Simulation summary

crystal, space group, system, theory, calculated min. direct gap [eV]
Au1 Ba2 Cl1 O2, "R-3m, rhombohedral", "+2% biaxial strain in the (11-20) plane, other dimensions held", DFT (LDA), 2.272
Cd3 Sn1 Te4, "I-42m, tetragonal", -, DFT-PBEsol, 1.440